Crystal & Case & Method & Remark & Base-10 logarithm of the uptake rate on Mo(110) relative to SiO$_{2}$ at 250 °C & Base-10 logarithm of the uptake rate on Mo(110) relative to SiO$_{2}$ at 400 °C \\
\hline
clean Mo(110) vs. amorphous SiO$_{2}$ with 4.1 OH/nm² & initial uptake of MoCl5 after the inhibitor benzotriazole (100 Pa; a full layer wherever it stays), precursor partial pressure 10 Pa & transition-state theory on optB88-vdW//r2SCAN+rVV10 (no better than guessing on published processes) & r2SCAN+rVV10 missed its lab check on sticking probabilities; first steps on ideal surfaces, not a film's selectivity; one patch of a glass that a learned potential made; the slab has a lower form; this approach missed its lab check on selectivity; uptake on Mo(110) may be too high; uptake on SiO2 may be too low & 3.2 & 3.6 \\